DFT results

diffusion of subsurface F toward the Si-terminated PtSi(011) surface, in the b < a < c setting, the most weakly bound of 4 F adatoms per cell (5.1 nm⁻²), from its most stable site up to 2.37 Å beneath the surface to its most stable site on the surface, the others remaining adsorbed by BEEF-vdW + harmonic transition-state theory on rescaled rev-vdW-DF2 geometries and vibrations (remark: not checked against measurements; the saddle leads to a state with a displaced host atom) => log₁₀ k (T = 200 °C, k in s⁻¹) -0.1, log₁₀ k (T = 300 °C, k in s⁻¹) 2.1, log₁₀ k (T = 400 °C, k in s⁻¹) 3.7
subsurface H migration toward the (100) surface of Cu, most weakly bound H of a 15.4 atoms/nm² adlayer (9 per cell), others left on the surface, from its most stable site ≤2.15 Å deep to the most stable surface site, no tunneling by r2SCAN+rVV10 + harmonic transition-state theory on rescaled rev-vdW-DF2 geometries and vibrations (remark: not checked against measurements; a host atom moved far off its site; metastable, as a structure with another adatom moved lies lower; rough, as the saddle is mainly a motion of other atoms; the saddle leads to a state with another adatom moved) => log₁₀ k (T = 200 °C, k in s⁻¹) 8.8, log₁₀ k (T = 300 °C, k in s⁻¹) 9.5, log₁₀ k (T = 400 °C, k in s⁻¹) 10.0
gas-phase reaction Zn(C2H5)2 → ZnH(C2H5) + C2H4 by transition-state theory on ωB97M(2)//PBE0-D3(BJ) with Lindemann falloff (remark: the same calculation in ωB97M-V missed its lab check on main-group rates) => lg(k/s⁻¹) at 300 °C in 100 Pa of N2 -5.0
inward diffusion of N at the stepped Mo(321) surface, the most weakly bound atom of an adsorbed layer of 5.4 N atoms/nm² (3 per cell), with the others left on the surface, from its most stable site on the surface to that up to 2.15 Å deep by BEEF-vdW + harmonic transition-state theory on rescaled rev-vdW-DF2 geometries and vibrations (remark: not checked against measurements; a whole plane shifted sideways, so it may depend on the slab's size; the highest saddle may be that of a move along the surface; the saddle leads to a state with another adatom moved) => log₁₀ k (T = 200 °C, k in s⁻¹) -6.0, log₁₀ k (T = 300 °C, k in s⁻¹) -2.7, log₁₀ k (T = 400 °C, k in s⁻¹) -0.4
inward diffusion of F at the Si-terminated ZrSi2(021) surface, axes c < a < b, 1.6 F atoms/nm², from its most stable site on the surface to that up to 2.58 Å deep by BEEF-vdW + harmonic transition-state theory on rescaled rev-vdW-DF2 geometries and vibrations (remark: not checked against measurements) => log₁₀ k (T = 200 °C, k in s⁻¹) -18.4, log₁₀ k (T = 300 °C, k in s⁻¹) -13.0, log₁₀ k (T = 400 °C, k in s⁻¹) -9.2
hydrogenated amorphous silicon carbide (SiC:H) with 42% H (modelled as Si40C44H60), reaction Si-CH3 + CH3OH → Si-OCH3 + CH4 of one molecule with one Si-CH3 bond, at one 1.89 Å bond picked as typical, with the attacked Si bonded to 4 C, and the leaving C to 3 H and 1 Si at angles of 111°, 111° and 112° to the bond by transition-state theory on r2SCAN+rVV10 (remark: not checked against measurements; the glass is a bond-switching model; may be several orders of magnitude too high; no tunnelling or back reaction) => base-10 logarithm of the unimolecular rate constant in s⁻¹ for reaction of the pre-reactive complex at 25 °C -21.5, lg r at 25 °C (reaction frequency r per bond in s⁻¹, gas uptake equilibrated at 1 bar) -40.4
subsurface O migration toward the (10-10) surface of Ru, least strongly bound atom of the O adlayer (4.3 nm⁻², 3 per cell), from its lowest-energy site within 2.15 Å below the surface to its lowest-energy adsorption site, other adatoms remaining on the surface by BEEF-vdW + harmonic transition-state theory on rescaled rev-vdW-DF2 geometries and vibrations (remark: not checked against measurements; rough, as the saddle is mainly a motion of other atoms; the saddle leads to a state with another adatom moved; almost no barrier, so only a formal rate) => log₁₀ k (T = 200 °C, k in s⁻¹) 13.0, log₁₀ k (T = 300 °C, k in s⁻¹) 13.1, log₁₀ k (T = 400 °C, k in s⁻¹) 13.1
indiffusion of atomic hydrogen at the aluminum/ruthenium-terminated RuAl(110) surface, H areal density 1.3 nm⁻², initial state: most stable surface site, final state: most stable subsurface site no deeper than 2.15 Å, no tunneling by BEEF-vdW + harmonic transition-state theory on rescaled rev-vdW-DF2 geometries and vibrations (remark: not checked against measurements) => log₁₀ k (T = 200 °C, k in s⁻¹) 1.5, log₁₀ k (T = 300 °C, k in s⁻¹) 3.6, log₁₀ k (T = 400 °C, k in s⁻¹) 5.0
amorphous GeSe, reaction Ge-Se + CH3OH → Ge-OCH3 + H-Se of one molecule with one Ge-Se bond, at one 2.36 Å bond picked for a low transition state, with the attacked Ge bonded to 4 Se, and the leaving Se to 2 Ge at an angle of 97° to the bond by transition-state theory on r2SCAN+rVV10 (remark: not checked against measurements; a learned potential made the glass; may be several orders of magnitude too high; a higher saddle may lie on the way; no tunnelling or back reaction) => base-10 logarithm of the unimolecular rate constant in s⁻¹ for reaction of the pre-reactive complex at 25 °C -6.8, lg r at 25 °C (reaction frequency r per bond in s⁻¹, gas uptake equilibrated at 1 bar) -6.8
diffusion of subsurface B toward the Al/Co-terminated CoAl(110) surface, 1.5 B atoms/nm², from the most stable subsurface site within 2.15 Å of the surface to the most stable surface site by RPBE + harmonic transition-state theory on rescaled rev-vdW-DF2 geometries and vibrations (remark: not checked against measurements; run without spin, though it may be magnetic; a host atom moved far off its site) => log₁₀ k (T = 200 °C, k in s⁻¹) 2.8, log₁₀ k (T = 300 °C, k in s⁻¹) 4.5, log₁₀ k (T = 400 °C, k in s⁻¹) 5.7
inward diffusion of B at the Si/Ti-terminated C54-TiSi2(131) surface, axes a < b < c, 1.4 B atoms/nm², from its most stable site on the surface to that up to 2.15 Å deep by rev-vdW-DF2 + harmonic transition-state theory (remark: not checked against measurements; a lower minimum on the outer side makes the barrier from there higher; the saddle leads to a state with a displaced host atom) => log₁₀ k (T = 200 °C, k in s⁻¹) 8.8, log₁₀ k (T = 300 °C, k in s⁻¹) 9.5, log₁₀ k (T = 400 °C, k in s⁻¹) 10.0
a-SrTiO3, reaction Ti-O + NH3 → Ti-NH2 + H-O of one molecule with one Ti-O bond, at one 1.92 Å bond picked as typical, with the attacked Ti bonded to 5 O, and the leaving O to 3 Ti and 2 Sr at angles of 84°, 92°, 102° and 114° to the bond by transition-state theory on r2SCAN+rVV10 (remark: not checked against measurements; a learned potential made the glass; other bonds change too; the search is unsure in glasses with a metal; includes the molecule's move from another atom, where it may react more easily; the attacked bond doesn't fully break; no tunnelling or back reaction) => base-10 logarithm of the unimolecular rate constant in s⁻¹ for reaction of the pre-reactive complex at 400 °C 5.6, base-10 logarithm of the unimolecular rate constant in s⁻¹ for reaction of the pre-reactive complex at 900 °C 9.1
a-Y2Si2O7, reaction Si-O + NH3 → Si-NH2 + H-O of one molecule with one Si-O bond, local environment of one typical 1.64 Å bond: 4 O around the attacked Si, 2 Si and 1 Y around the leaving O, whose remaining bonds make 101° and 121° with that bond by transition-state theory on r2SCAN+rVV10 (remark: not checked against measurements; a learned potential made the glass; other bonds change too; the search is unsure in glasses with a metal; the highest of 2 saddles; rough, as the saddle's unstable mode wasn't resolved; no tunnelling or back reaction) => base-10 logarithm of the unimolecular rate constant in s⁻¹ for reaction of the pre-reactive complex at 400 °C 11.5, base-10 logarithm of the unimolecular rate constant in s⁻¹ for reaction of the pre-reactive complex at 900 °C 12.2
out-diffusion of nitrogen at the stepped (211) surface of iridium, 5.5 nitrogen adatoms per square nanometer (4 per cell), all left on the surface but the most weakly bound, which reaches its best buried site no deeper than 2.15 Å from its best site 2.15 to 4.3 Å down by rev-vdW-DF2 + harmonic transition-state theory (remark: not checked against measurements) => log₁₀ k (T = 200 °C, k in s⁻¹) -4.2, log₁₀ k (T = 300 °C, k in s⁻¹) -1.1, log₁₀ k (T = 400 °C, k in s⁻¹) 1.0
outward diffusion of F at the Ni/Si-terminated NiSi(010) surface, axes b < a < c, the most weakly bound atom of an adsorbed layer of 5.2 F atoms/nm² (3 per cell), with the others left on the surface, from its most stable site 2.15 to 4.3 Å deep to that up to 2.15 Å deep by RPBE + harmonic transition-state theory on rescaled rev-vdW-DF2 geometries and vibrations (remark: not checked against measurements; a whole plane shifted sideways, so it may depend on the slab's size) => log₁₀ k (T = 200 °C, k in s⁻¹) 4.6, log₁₀ k (T = 300 °C, k in s⁻¹) 6.0, log₁₀ k (T = 400 °C, k in s⁻¹) 7.1
O in-diffusion at Rh(211) (stepped surface), initial state: most stable surface site, final state: most stable subsurface site down to 2.15 Å, moving atom: the most weakly adsorbed of 7 O per cell (9.9 nm⁻²), others remain adsorbed by r2SCAN+rVV10 + harmonic transition-state theory on rescaled rev-vdW-DF2 geometries and vibrations (remark: not checked against measurements; the slab may have a lower magnetic state; rough, as the saddle is mainly a motion of other atoms; the saddle leads to a state with another adatom moved) => log₁₀ k (T = 200 °C, k in s⁻¹) 0.3, log₁₀ k (T = 300 °C, k in s⁻¹) 2.5, log₁₀ k (T = 400 °C, k in s⁻¹) 4.1